Tl2HgF4 in No. 123 by r²SCAN → formation energy per atom -1.73 eV atom⁻¹
YMnAl in No. 38 by r²SCAN → volume 21.3 A^3/atom
perovskite HgTiO3 in No. 167 by r²SCAN → elastic shear modulus 87 GPa, Young's modulus E 229 GPa
LiMn2Ge2 in No. 139 by r²SCAN → DOS at the Fermi level 0.413 per eV per atom
Fe2B2O5 in P-1 by r2SCAN+rVV10 → largest atomic magnetic moment 3.38 Bohr magnetons, μ_0M_s 0.00 T, ferromagnetic stabilization energy relative to the lowest competing magnetic order -7 meV per magnetic atom
Li2Ni3F8 in No. 53 by r2SCAN+U → ρ 3.95 g/cm³, E_hull (compound itself excluded from the hull) 92 meV atom⁻¹
NaEuMo2O8 in No. 164 by r²SCAN → volume 17.1 A^3/atom
Mg4Co2GeO8 in I4/mmm by HSE → theoretical minimum direct band gap 4.45 eV, ρ 4.63 g/cm³
SrAgSF in No. 129 by r2SCANh → formation energy per atom -2.30 eV atom⁻¹
GeP2 in No. 55 by r²SCAN → ρ 3.29 g/cm³, cohesive energy per atom 3.57 eV atom⁻¹
Th2Pt2In in No. 71 by r²SCAN → volume 23.8 A^3/atom
V2Al in I4/mmm by r²SCAN → B_0 126 GPa
FeHPO4 in No. 4 by r2SCAN+U+rVV10 → net magnetic moment μ 0.00 μB per atom
U5CN3 in P3m1 by r²SCAN → ρ 15.08 g/cm³, cohesive energy per atom 6.54 eV atom⁻¹, DOS at the Fermi level 0.95 per eV per atom
SrHgF4 in No. 141 by HSE → theoretical bandgap 4.43 eV
CsAuUTe3 in No. 63 by GGA-PBE → net magnetic moment μ 0.00 μB per atom
Li8Fe3N6 in No. 72 by r²SCAN → largest atomic magnetic moment 3.03 Bohr magnetons, μ_0M_s 0.07 T, absolute DOS spin polarization at E_F 3 %, ferromagnetic stabilization energy relative to the lowest competing magnetic order -484.3 meV per magnetic atom
BaAl2O(BO3)2 in C2 by r²SCAN → elastic shear modulus 18 GPa, Young's modulus E 47 GPa
SrMnCmO4 in No. 107 by r²SCAN → ρ 8.26 g/cm³, E_hull (compound itself excluded from the hull) 29 meV atom⁻¹, cohesive energy per atom 5.79 eV atom⁻¹, DOS at the Fermi level 0.14 per eV per atom
LiFeO2 in No. 227 by r2SCAN+U → E_hull (compound itself excluded from the hull) 28 meV atom⁻¹
LiBO2 in No. 122 by an optimally tuned hybrid (PBE-based) → offset of the lowest direct gap above the band gap, calculated with the optimally tuned hybrid 0.07 eV, tuned short-range Hartree–Fock exchange fraction 36.0 %, spread of the Wannier function used for tuning 1.82 Å²
Ba3Si2As4 in No. 15, temperature: 300 by Boltzmann equation in PET-MAD, on a structure that the potential relaxed and DFT didn't → wave-like tunneling fraction of κ_L at 300 K from the Boltzmann transport equation with a machine learning potential 15 %, 4-phonon scattering normalised by total scattering for heat-transporting modes at 300 K (phonon Boltzmann equation, MLFF) 14 %, phonon mean free path at 50% cumulative lattice thermal conductivity at 300 K (BTE, machine-learning potential) 10.7 nm
PbHfO3 in No. 74 by HSE → formation energy per atom -2.56 eV atom⁻¹
RhPtAg2Cd4 in No. 99 by r2SCAN+rVV10 → theoretical bandgap 0.00 eV